Computed values

compound, symmetry, functional, result
Ca₂YWO₆, P2₁/c, r2SCAN+U, mean Bader basin volume (Ca) 11.9 Å³; mean Bader basin volume (Y) 12.1 Å³; mean Bader basin volume (W) 9.6 Å³; mean Bader basin volume (O) 14.1 Å³
BaAg₂SiSe₂S₂, Fmm2, r2SCAN+rVV10, mean Bader basin volume (Ag) 22.2 Å³; mean Bader basin volume (Ba) 26.4 Å³; mean Bader basin volume (Si) 6.7 Å³; mean Bader basin volume (Se) 30.1 Å³; mean Bader basin volume (S) 27.7 Å³
BaGeF₆, R3̄m, r²SCAN, mean Bader basin volume (Ba) 22.9 Å³; mean Bader basin volume (Ge) 5.4 Å³; mean Bader basin volume (F) 13.7 Å³
Sc₄IrPd₂, R3̄m, r²SCAN, mean Bader basin volume (Sc) 11.8 Å³; mean Bader basin volume (Ir) 26.6 Å³; mean Bader basin volume (Pd) 31.1 Å³
Sr3Rh3P2, Pnma, r²SCAN, mean Bader basin volume (Sr) 18.8 Å³; mean Bader basin volume (Rh) 24.4 Å³; mean Bader basin volume (P) 19.8 Å³
Zr5Sn3B, P63/mcm, r²SCAN, mean Bader basin volume (Zr) 16.0 Å³; mean Bader basin volume (Sn) 29.5 Å³; mean Bader basin volume (B) 15.7 Å³
La₂NiPdO₆, P2₁/c, r2SCAN+U, mean Bader basin volume (La) 17.4 Å³; mean Bader basin volume (Ni) 8.2 Å³; mean Bader basin volume (Pd) 10.6 Å³; mean Bader basin volume (O) 11.6 Å³
BaPdZrS₃, P2₁/m, r²SCAN, mean Bader basin volume (Ba) 25.6 Å³; mean Bader basin volume (Pd) 18.1 Å³; mean Bader basin volume (Zr) 12.7 Å³; mean Bader basin volume (S) 25.9 Å³
NiSn₂, Cmce, r²SCAN, mean Bader basin volume (Ni) 14.5 Å³; mean Bader basin volume (Sn) 22.0 Å³
Ti₂VTe₆, C2/m, r2SCAN+rVV10, mean Bader basin volume (Ti) 10.8 Å³; mean Bader basin volume (V) 11.8 Å³; mean Bader basin volume (Te) 34.7 Å³
CsCrV₂O₇, P2/c, r2SCAN+U, mean Bader basin volume (Cs) 31.6 Å³; mean Bader basin volume (Cr) 7.7 Å³; mean Bader basin volume (V) 6.6 Å³; mean Bader basin volume (O) 13.4 Å³
Ca₅Mg₂Zn₂Ga, P4/mbm, r²SCAN, mean Bader basin volume (Ca) 16.9 Å³; mean Bader basin volume (Mg) 36.2 Å³; mean Bader basin volume (Zn) 40.9 Å³; mean Bader basin volume (Ga) 44.8 Å³